First-principles data

Within rev-vdW-DF2, the band of the O-H stretch of weakly hydrogen-bonded OH bonded to Si (the higher in wavenumber of 2 such; 2 modes per cell) at the reacting site before the step O-HfCl3* + glycol → O-HfCl2(OCH2CH2OH)* + HCl (earlier: HfCl4 binds at O-H and loses Cl as HCl) on α-cristobalite SiO2(101) with 4.9 single silanols per nm² (1.6 nm² cell) (remark: such values missed their lab check in r2SCAN+rVV10) is found to have a harmonic wavenumber (intensity-weighted mean) of 3644 cm-1.